Relaxed structures from a DFT study of P on Ge's site next to P on Ge's site in Ge (Fd-3m)

They can include metastable forms and reference structures, such as a clean host or a free molecule. Learned potentials proposed many of the starting structures, and made any amorphous part.

A periodic cell (Ge214P2, charge +1, net moment 1 μB), relaxed in HSE06:
216
Lattice="-16.9712 0.0001 0 -0.0001 16.9732 0 0 0 -16.9735" pbc="T T T"
Ge -16.34 0.717 -16.257
Ge -10.605 0.709 -16.265
Ge -4.978 0.721 -16.253
Ge -13.457 3.514 -16.267
Ge -7.789 3.544 -16.265
Ge -2.135 3.564 -16.253
Ge -16.265 6.368 -16.265
Ge -10.617 6.362 -16.27
Ge -4.957 6.376 -16.265
Ge -13.438 9.197 -16.272
Ge -7.775 9.205 -16.27
Ge -2.123 9.193 -16.265
Ge -16.274 12.047 -16.302
Ge -10.61 12.025 -16.272
Ge -4.928 12.044 -16.267
Ge -13.459 14.862 -16.302
Ge -7.781 14.853 -16.265
Ge -2.131 14.928 -16.257
Ge -12.026 2.12 -14.854
Ge -14.855 4.948 -14.854
Ge -12.026 7.782 -14.854
Ge -0.707 7.782 -14.852
Ge -14.85 10.631 -14.874
Ge -9.195 10.613 -14.854
Ge -3.533 10.613 -14.854
Ge -12.043 13.438 -14.874
Ge -6.361 13.442 -14.854
Ge -0.697 13.473 -14.876
Ge -14.885 16.256 -14.876
Ge -9.195 16.267 -14.852
Ge -6.384 2.135 -14.839
Ge -0.747 2.147 -14.827
Ge -9.202 4.956 -14.85
Ge -3.549 4.971 -14.839
Ge -6.369 7.789 -14.85
Ge -3.56 16.306 -14.827
Ge -13.457 0.707 -13.46
Ge -16.264 9.209 -13.452
Ge -2.121 12.044 -13.46
Ge -10.622 14.852 -13.452
Ge -7.789 0.709 -13.43
Ge -2.135 0.721 -13.41
Ge -16.266 3.543 -13.431
Ge -10.614 3.537 -13.437
Ge -4.957 3.543 -13.431
Ge -13.438 6.363 -13.442
Ge -7.782 6.369 -13.437
Ge -2.123 6.376 -13.43
Ge -10.606 9.193 -13.442
Ge -4.951 9.201 -13.437
Ge -13.438 12.025 -13.442
Ge -7.777 12.025 -13.442
Ge -16.266 14.854 -13.427
Ge -4.956 14.854 -13.431
Ge -14.855 2.12 -12.026
Ge -9.202 2.124 -12.018
Ge -3.549 2.135 -12.003
Ge -12.026 4.952 -12.022
Ge -6.37 4.956 -12.018
Ge -0.713 4.956 -12.018
Ge -14.853 7.783 -12.034
Ge -9.194 7.781 -12.023
Ge -3.538 7.789 -12.018
Ge -12.02 10.608 -12.03
Ge -6.365 10.613 -12.022
Ge -0.707 10.623 -12.038
Ge -14.848 13.436 -12.022
Ge -9.196 13.441 -12.034
Ge -3.533 13.442 -12.026
Ge -12.036 16.266 -12.038
Ge -6.369 16.272 -12.018
Ge -0.711 16.27 -12.017
Ge -16.265 0.709 -10.606
Ge -10.617 0.704 -10.612
Ge -4.957 0.709 -10.598
Ge -13.438 3.532 -10.611
Ge -7.782 3.537 -10.605
Ge -2.123 3.544 -10.598
Ge -16.263 6.366 -10.608
Ge -10.607 6.364 -10.61
Ge -4.95 6.369 -10.605
Ge -13.433 9.189 -10.618
Ge -7.777 9.194 -10.61
Ge -2.118 9.205 -10.612
Ge -16.264 12.023 -10.611
Ge -10.602 12.021 -10.618
Ge -4.946 12.025 -10.611
Ge -13.435 14.852 -10.611
Ge -7.779 14.851 -10.608
Ge -2.123 14.853 -10.606
Ge -12.025 2.12 -9.192
Ge -6.369 2.124 -9.185
Ge -0.707 2.122 -9.192
Ge -14.853 4.94 -9.191
Ge -9.194 4.951 -9.193
Ge -3.538 4.956 -9.185
Ge -12.021 7.776 -9.198
Ge -6.364 7.781 -9.193
Ge -0.708 7.779 -9.195
Ge -14.848 10.601 -9.205
Ge -9.189 10.608 -9.198
Ge -3.533 10.613 -9.192
Ge -12.014 13.436 -9.205
Ge -6.354 13.441 -9.191
Ge -0.706 13.436 -9.197
Ge -14.848 16.266 -9.197
Ge -9.192 16.267 -9.195
Ge -3.536 16.266 -9.192
Ge -13.438 0.703 -7.777
Ge -7.775 0.704 -7.769
Ge -2.123 0.709 -7.781
Ge -16.264 3.522 -7.765
Ge -10.606 3.532 -7.781
Ge -4.951 3.537 -7.773
Ge -13.433 6.356 -7.785
Ge -7.777 6.364 -7.78
Ge -2.118 6.362 -7.769
Ge -16.258 9.189 -7.785
Ge -10.601 9.189 -7.785
Ge -4.945 9.193 -7.781
Ge -13.422 12.01 -7.8
Ge -7.769 12.021 -7.785
Ge -2.116 12.025 -7.777
Ge -16.26 14.848 -7.786
Ge -10.602 14.846 -7.785
Ge -4.935 14.852 -7.765
Ge -9.194 2.12 -6.361
Ge -3.533 2.12 -6.361
Ge -12.02 4.944 -6.366
Ge -0.707 4.936 -6.351
Ge -6.365 4.952 -6.36
Ge -14.848 7.769 -6.373
Ge -9.189 7.776 -6.366
Ge -3.533 7.781 -6.361
Ge -12.014 10.602 -6.372
Ge -6.357 10.608 -6.366
Ge -0.705 10.602 -6.372
Ge -14.836 13.424 -6.393
Ge -9.182 13.436 -6.373
Ge -12.015 16.265 -6.372
Ge -6.349 16.266 -6.351
Ge -0.705 16.264 -6.375
Ge -14.85 2.101 -6.343
Ge -3.514 13.438 -6.343
Ge -16.264 6.363 -4.951
Ge -10.602 6.356 -4.953
Ge -13.422 9.174 -4.964
Ge -7.769 9.189 -4.953
Ge -16.224 11.998 -4.976
Ge -10.587 12.01 -4.964
Ge -13.411 14.812 -4.976
Ge -7.776 14.852 -4.951
Ge -16.274 0.672 -4.927
Ge -10.61 0.702 -4.949
Ge -4.928 0.707 -4.929
Ge -13.438 3.532 -4.949
Ge -7.776 3.532 -4.949
Ge -2.121 3.514 -4.929
Ge -4.945 6.363 -4.949
Ge -2.116 9.197 -4.949
Ge -4.945 12.025 -4.949
Ge -2.086 14.862 -4.927
Ge -14.836 10.581 -3.55
Ge -11.993 13.424 -3.55
Ge -12.043 2.1 -3.536
Ge -6.361 2.12 -3.531
Ge -0.697 2.098 -3.501
Ge -9.196 4.94 -3.533
Ge -3.533 4.948 -3.531
Ge -14.848 4.952 -3.538
Ge -12.014 7.769 -3.538
Ge -6.354 7.783 -3.533
Ge -0.706 7.777 -3.538
Ge -9.182 10.601 -3.538
Ge -3.514 10.631 -3.536
Ge -6.366 13.436 -3.538
Ge -0.631 13.428 -3.546
Ge -14.84 16.19 -3.546
Ge -9.19 16.266 -3.538
Ge -3.512 16.256 -3.501
Ge -13.411 11.998 -2.162
P -16.191 14.778 -2.195
Ge -13.459 0.672 -2.112
Ge -7.781 0.709 -2.121
Ge -16.266 3.547 -2.12
Ge -10.622 3.522 -2.122
Ge -4.956 3.543 -2.12
Ge -13.435 6.363 -2.122
Ge -7.779 6.366 -2.123
Ge -2.123 6.368 -2.121
Ge -16.26 9.188 -2.126
Ge -10.602 9.189 -2.128
Ge -4.935 9.209 -2.122
Ge -7.776 12.022 -2.122
Ge -2.086 12.047 -2.112
Ge -10.601 14.848 -2.126
Ge -4.96 14.854 -2.12
Ge -2.131 0.717 -2.045
Ge -14.84 13.428 -0.784
Ge -14.885 2.098 -0.718
Ge -9.195 2.122 -0.707
Ge -3.56 2.147 -0.667
Ge -12.036 4.936 -0.708
Ge -6.369 4.956 -0.701
Ge -0.711 4.957 -0.704
Ge -14.848 7.777 -0.708
Ge -9.192 7.779 -0.707
Ge -3.536 7.782 -0.707
Ge -12.015 10.602 -0.709
Ge -6.349 10.623 -0.708
Ge -0.705 10.598 -0.709
Ge -9.19 13.436 -0.708
Ge -3.512 13.473 -0.718
Ge -12.011 16.264 -0.709
Ge -6.37 16.27 -0.704
P -0.781 16.34 -0.634
